Computed values

r²SCAN+rVV10 run on K2TlUTe4 (P2/m) finished: net magnetization = 0.00 μ_B/atom
r²SCAN+U run on FeAg2O4 (Fddd) finished: net magnetization = 0.57 μ_B/atom
r²SCAN run on Al4CuPt3Th2 (P-4m2) finished: cell volume per atom = 18.8 Å^3/atom
r²SCAN run on CdNi4Y (F-43m) (remark: metallic, and in good metals electrons carry most of the heat) finished: Pugh's ductility index (B/G) = 2.16, longitudinal speed of sound = 5.24 km/s, transverse sound velocity = 2.80 km/s, average sound speed v_avg = 3.13 km/s, characteristic Debye temperature Θ = 386 K, minimum lattice thermal conductivity = 1.0 W/m-K
r²SCAN run on PtScSi (P-6m2) finished: silicon electric field gradient (Vzz) = 4.63 ×10²¹ V/m², Si quadrupolar asymmetry parameter ηQ = 0.00
r²SCAN run on RhCuZn2 (I4/mmm) finished: number of 4d electrons per rhodium atom in filled states = 8.9, occupied Rh 4d band center relative to the Fermi level = -2.40 eV, number of 3d electrons per copper atom in filled states = 9.8, occupied Cu 3d band center relative to the Fermi level = -3.29 eV, number of 3d electrons per zinc atom in filled states = 10, occupied Zn 3d band center relative to the Fermi level = -7.48 eV
r²SCAN+U run on PbInCrF6 (P-31c) finished: lead electric field gradient (Vzz) = 9.97 ×10²¹ V/m², Pb quadrupolar asymmetry parameter ηQ = 0.00, indium electric field gradient (Vzz) = 3.46 ×10²¹ V/m², In quadrupolar asymmetry parameter ηQ = 0.00, magnitude of e²qQ/h at the In site = 64.6 MHz, highest In NQR frequency = 10.8 MHz
r²SCAN run on Ag2Ca2Ge (C2/c) finished: B0 = 55 GPa
r²SCAN run on RhLaSi2 (Pnma) finished: Rh–Si nearest-neighbor distance = 2.38 Å, La–Si nearest-neighbor distance = 3.08 Å
r²SCAN run on Ga4RhSc (Cmcm) finished: 400–700 nm absorption cross section per volume of a sphere in water in the small-particle limit = 12 μm²/μm³, 700–1350 nm absorption cross section per volume of a sphere in water in the small-particle limit = 4.3 μm²/μm³
r²SCAN shifted to the HSE06 gap run on Al9Mg4CuSi9O36 (P2) finished: refractive index in the long-wavelength limit = 1.51, electronic part of the relative permittivity (εel) = 2.28, n at 589 nm = 1.52, optical birefringence (λ → ∞) = 0.013, optical anisotropy Δn (589 nm) = 0.013, Abbe's number = 80
r²SCAN run on PmBa2SbO6 (Fm-3m) finished: electron effective mass = 0.41 mₑ
r²SCAN run on Ta3V8W (P3m1) finished: mean Bader effective charge QB of Ta = 0.32 e, mean Bader effective charge QB of V = 0.00 e, mean Bader effective charge QB of W = -0.95 e
r²SCAN run on Al2PtNiCo2Mn2 (P-4m2) finished: plasma frequency = 5.04 eV, root-mean-square Fermi velocity = 7.80 ×10⁵ m/s, bulk resistivity × electron mean free path = 15.5 ×10⁻¹⁶ Ω m², minimum plasma frequency = 5.00 eV, Drude plasma energy (maximum over directions) = 5.11 eV, figure of merit ρλ along the optimal transport axis = 15.4 ×10⁻¹⁶ Ω m²
r²SCAN run on NiCeLaSe4 (P2_1/m) finished: g(EF) = 0.47 per eV per atom
r²SCAN+rVV10 shifted to the HSE06 gap run on Rb3Br2Cl (Immm) finished: photon energy hν at the 1 per micron onset of direct absorption = 5.70 eV, calculated absorption edge offset above Eg = 0.04 eV, photon energy hν at the 10 per micron onset of direct absorption = 6.54 eV, α at 589 nm (direct transitions only) = 0.00 per μm, photovoltaic efficiency limit of a 0.5 μm film from direct optical transitions = 0.0 %